Calculated properties

Task: estimate the SevenNet-l3i5 (machine-learned potential) result for cubic CuAgB<sub>2</sub>C<sub>8</sub>N<sub>8</sub> in F-43m.
Answer: G<sub>Hill</sub> 7.71 GPa, E<sub>Hill</sub> 21.97 GPa, maximum phonon frequency at Γ (simulation cell) 2347 cm-1, Hill-averaged Poisson ratio 0.425, polycrystalline longitudinal elastic wave velocity v<sub>l</sub> 5.557 km/s and transverse wave speed c<sub>T</sub> in a polycrystalline solid 2.011 km/s

Q: What does HSE06 hybrid DFT give for PtSbAs in P21/c (remark: doubtful: it includes the strain energy of another functional's geometry)?
A: The enthalpy of formation is -0.6 eV/atom.

Task: estimate the r2SCAN+D3(BJ) result for substitutional vanadium on the S site in rhombohedral GaS in R-3m (25% V substitution) (remark: doubtful: the moment doesn't fit the electron count, so bands are partly filled on this k-mesh).
Answer: net spin magnetization integrated over the cell 1.796 Bohr magnetons and maximum local spin moment 1.702 Bohr magnetons

Q: What does optB88-vdW give for a (10-10) slab of hexagonal Ta<sub>2</sub>RuAl<sub>3</sub> in P6<sub>3</sub>/mmc (13.3 Å slab) (remark: doubtful: it includes the strain energy of another functional's geometry)?
A: The surface energy σ is 2.0 J/m2.

Q: What does rVV10 give for neutral Vac<sub>Se</sub> (site 2 of 10) in rhombohedral Ta<sub>2</sub>Nb<sub>2</sub>MoSe<sub>10</sub> in R3m (45-atom host supercell)?
A: The DOS within ~0.4 eV of E<sub>F</sub> is 0.578 states/eV per atom.

Q: What does r2SCAN+rVV10 give for neutral Vac<sub>Cl</sub> (site 1 of 2) in rhombohedral KLaIn<sub>2</sub>Cl<sub>6</sub> in R3 (30-atom cell, chemical potentials of the pure elements) (remark: doubtful: it includes the strain energy of another functional's geometry)?
A: The formation energy E<sub>f</sub> is 4.3 eV.

Q: What does HSEsol give for monoclinic YInGaN<sub>3</sub> in P2<sub>1</sub>?
A: The calculated lowest direct band-gap energy E<sub>dir</sub> is 2.748 eV.

Q: What does r2SCAN meta-GGA give for a neutral Al-on-Au antisite (5-fold site) in La2IrAu3Al4 in P-4m2 (30-atom cell)?
A: The mean outward NN displacement Δr around the defect is 0.027 Å and the maximum atomic displacement in the host lattice is 0.144 Å.

Q: What does DFT (PBEsol) give for the (010) surface of Sn6AsTe3S2 in C2/m (12.7 Å film)?
A: The DOS within ~0.2 eV of E<sub>F</sub> is 0.308 states/eV per atom.

Task: estimate the HSE06 hybrid DFT result for K<sub>Cs</sub> in monoclinic Cs<sub>2</sub>ZnPo<sub>2</sub> in C2/c (sublattice concentration 1/12).
Answer: calculated largest spacing between adjacent energy levels near the Fermi level 2.024 eV and calculated occupied-unoccupied gap 2.024 eV

Q: What does r2SCAN+SOC give for a (100) slab of orthorhombic In<sub>3</sub>B<sub>2</sub>PAs<sub>4</sub> in Imm2 (3.8 Å slab)?
A: The calculated lowest direct band-gap energy E<sub>dir</sub> is 0.438 eV.

Q: What does HSEsol give for the (100) surface of Co2Pt in C2/m (3.9 Å film)?
A: The total magnetic moment per atom is 1.6 μB per atom.

Q: What does DFT (PBEsol) give for a (110) slab of tetragonal Fe<sub>2</sub>Co in I4/mmm (7.9 Å slab)?
A: The calculated bandgap is 0.0 eV.

Task: estimate the HSE06 hybrid DFT result for the (010) surface of In2MnZr2S6 in C2/m (16.3 Å film) (remark: not the ground state).
Answer: ionization potential (IP) 5.3 eV

Task: estimate the rVV10 result for In<sub>W</sub> (site 2 of 2) in trigonal TaNbW<sub>2</sub>Se<sub>8</sub> in P3m1 (sublattice concentration 1/8).
Answer: ΔE<sub>sub</sub> 3.4 eV

Task: estimate the HSE06 hybrid DFT result for the (100) surface of GdFe2B2 in I4/mmm (5.4 Å film) (remark: doubtful: it includes the strain energy of another functional's geometry).
Answer: surface energy σ 2.1 J/m2

Task: estimate the PET-OMat-S (machine-learned potential) result for the (110) surface of RuPt in P4/mmm (11.4 Å film).
Answer: surface energy σ 2.4 J/m2

Q: What does r2SCAN+rVV10 give for Nb2WSe2Te4 in P3m1?
A: The DOS within ~0.4 eV of E<sub>F</sub> is 0.586 states/eV per atom.

Task: estimate the r2SCAN+rVV10 result for neutral Vac<sub>Ta</sub> in monoclinic Ta<sub>2</sub>CrS<sub>6</sub> in C2/m (36-atom host supercell).
Answer: net spin magnetization integrated over the cell 11 Bohr magnetons and maximum local spin moment 2.711 Bohr magnetons

Q: What does HSE06 hybrid DFT give for a (100) slab of monoclinic Au<sub>8</sub>In in C2/m (12.9 Å slab)?
A: The work function Φ is 4.8 eV.

Task: estimate the rSCAN result for Zn<sub>Fe</sub> in fct FePt (25% Zn substitution).
Answer: DOS within ~0.4 eV of E<sub>F</sub> 0.605 states/eV per atom, spin polarization P close to the Fermi level -59.71 %, net spin magnetization integrated over the cell 11.07 Bohr magnetons and maximum local spin moment 3.311 Bohr magnetons

Q: What does HSE06 hybrid DFT give for tetragonal Cs<sub>2</sub>HfCl<sub>5</sub>I in I4mm (remark: doubtful)?
A: The m<sub>e</sub>* is 1.87 m₀.

Task: estimate the OFR2 result for orthorhombic NbV<sub>3</sub>Rh<sub>4</sub>In<sub>2</sub> in Amm2 (remark: doubtful: the average over energy may be far from the value at the Fermi level itself, and can even change the other way).
Answer: DOS within ~0.4 eV of E<sub>F</sub> 0.803 states/eV per atom

Q: What does r2SCAN-L give for Pt2GeSi2 in P21/m (remark: doubtful: it includes the strain energy of another functional's geometry)?
A: The enthalpy of formation is -0.4 eV/atom.

Task: estimate the MACE-MPA-0 (machine-learned potential) result for Ga<sub>Zn</sub> in monoclinic ZnAl<sub>3</sub> in C2/m (sublattice concentration 1/9).
Answer: ΔE<sub>sub</sub> 0.0 eV

Task: estimate the DFT (PBEsol) result for neutral Rb<sub>Ag</sub> in monoclinic Cs<sub>3</sub>RbAg<sub>2</sub>P<sub>2</sub> in Pm (32-atom cell, chemical potentials of the pure elements).
Answer: formation energy E<sub>f</sub> 1.6 eV

Q: What does HISS give for a (10-10) slab of hexagonal BaAu<sub>5</sub> in P6/mmm (4.0 Å slab) (remark: doubtful: it includes the strain energy of another functional's geometry)?
A: The surface energy σ is 0.9 J/m2.

Q: What does DFT (PBEsol) give for orthorhombic MnCr<sub>2</sub>WO<sub>8</sub> in Cmmm (remark: not the ground state)?
A: The incompressibility is 212 GPa.

Q: What does PBEsol+DMFT give for the (100) surface of ScCoFeGe2 in I-4m2 (3.9 Å film)?
A: The highest long-lived on-site d-electron moment in the paramagnetic (PM) phase is 1.450 Bohr magnetons, the max. d-shell μ<sub>inst</sub> is 2.144 Bohr magnetons and the quasiparticle mass enhancement 1/Z is 2.558.

Q: What does r2SCAN meta-GGA give for a (110) slab of pyrite-type PbO<sub>2</sub> (3.8 Å slab)?
A: The surface energy σ is 0.8 J/m2.

Q: What does DFT-LDA give for orthorhombic K<sub>2</sub>Ag<sub>2</sub>GeSe<sub>4</sub> in Fddd?
A: The calculated lowest direct band-gap energy E<sub>dir</sub> is 1.099 eV.

Task: estimate the PET-OMat-S (machine-learned potential) result for I<sub>Br</sub> (4-fold site) in tetragonal CsLi<sub>2</sub>Br<sub>3</sub> in P-4m2 (sublattice concentration 1/24).
Answer: ΔE<sub>sub</sub> 0.7 eV